First-principles data

compound  system  theory  remark  result
amorphous SiO2 at 4.1 OH·nm⁻² bearing the O-MoH(C5H5)2* species left when Cp2MoH2 reacts with O-H* and gives off H2  reaction MoH(C5H5)2* + H2 → MoH2(C5H5)2* + H* (with that H on an atom that held the fragment, and then MoC10H12 leaves to the gas), 1.45 nm² supercell, gas pressure 10 Pa  transition-state theory on HSE06-D3(BJ)//r²SCAN+rVV10  not checked against measurements; an approximate top, which may be no true saddle; one patch of a glass that a learned potential made; the precursor's own reaction is doubtful; the slab has a lower form  Arrhenius E_a of the reaction from the adsorbed state at 250 °C 1.23 eV; log10[k(250 °C)/s⁻¹] for the adsorbed precursor state reacting -0.2; base-10 logarithm of the reverse rate coefficient in s⁻¹ at 250 °C -0.2; base-10 logarithm of the reactive sticking coefficient, 250 °C -12.7
clean a-HfO2 surface  reaction C4H9S* → C4H8 + S* + H* at a full inhibitor layer of butanethiol (bound by BuSH → C4H9S* + H*; 0.8 per nm²), 1.19 nm² of surface per supercell  transition-state theory on r²SCAN+rVV10  this method missed its lab check on layers' densities and losses; one patch of a glass that a learned potential made  k_B T² d ln k_fwd/dT at 250 °C 2.31 eV; log10 of the forward Arrhenius prefactor in s⁻¹ at 250 °C 13.4; decadic logarithm of the rate constant for the forward step in s⁻¹ at 250 °C -8.8; base-10 logarithm of the reverse rate coefficient in s⁻¹ at 250 °C -3.4; activation energy from the local Arrhenius slope for gaseous product desorption at 250 °C 0.48 eV; log10 of the prefactor of desorption of the gaseous product in s⁻¹ at 250 °C 16.3
pristine W(110)  reaction Mo(PhEt)2 → C16H19Mo* + H* (by C-H scission; Mo(PhEt)2 = bis(ethylbenzene)molybdenum) at a full inhibitor layer of butanethiol (bound by BuSH → C4H9S* + ½ H2; 6.1 per nm²), less one molecule per cell,, 1.48 nm² supercell, gas pressure 10 Pa  transition-state theory on r²SCAN+rVV10  not checked against measurements; a structure isn't fully relaxed; an unconfirmed saddle; the reference layer relaxed to a lower form; with estimated vibrations  base-10 logarithm of the reactive sticking coefficient, 250 °C -14.2
bare TiN(100)  Mo(CO)6 adsorbed on a full inhibitor layer of butylphosphonic acid (bound by BuPO3H2 → PC4H10O3* + ½ H2; 5.6 per nm²), less one molecule per cell,, 1.78 nm² cell  r²SCAN+rVV10  not checked against measurements; its electronic state is in doubt  molecular ΔE_ads (negative for binding) -0.58 eV
pristine Ru(0001)  reaction Rh(acac)3 → Rh(acac)2* + acac* (Rh(acac)3 = tris(acetylacetonato)rhodium) at a full inhibitor layer of aniline (bound by aniline → C6H6N* + ½ H2; 1.9 per nm²), 1.57 nm² supercell, gas pressure 10 Pa  transition-state theory on optB88-vdW//r²SCAN+rVV10  not checked against measurements; with estimated vibrations  log10[k(250 °C)/s⁻¹] for the adsorbed precursor state reacting -10.7
pristine Cu(111)  reaction HfCp(OMe)3 → Hf(OMe)3* + C5H5* (HfCp(OMe)3 = (cyclopentadienyl)trimethoxohafnium), 0.88 nm² supercell, gas pressure 10 Pa  transition-state theory on rev-vdW-DF2//r²SCAN+rVV10  this method missed its lab check on sticking probabilities; crowded by its periodic images; the product can fall back, so it assumes a further step that takes 1 s  log10 of the site-normalised net rate (s⁻¹) at 250 °C, parallel reactions not considered -3.6; log10 of the site-normalised net rate (s⁻¹) at 350 °C, parallel reactions not considered -4.5; log10 of the site-normalised net rate (s⁻¹) at 450 °C, parallel reactions not considered -5.7